Calculated properties

r2SCAN+rVV10 predicts that RbOsOBr4 (C2/m) has a calculated direct band gap of 0.22 eV.

r2SCAN+rVV10 gives BiGa (No. 12) a real permittivity ε′ at 633 nm of -35 and an imaginary part of the dielectric constant at a wavelength of 633 nm of 24.